Computed values

1. non-crystalline InGaZnO$_4$, Ga atom (bonded to 5 O at 1.84 to 2.11 Å), defect-free, melt-quenched sample 2: r²SCAN (remark: such values missed their lab check; a learned potential made the glass) quadrupole coupling C_Q of ⁷¹Ga -18.3 MHz, field-gradient asymmetry η 0.06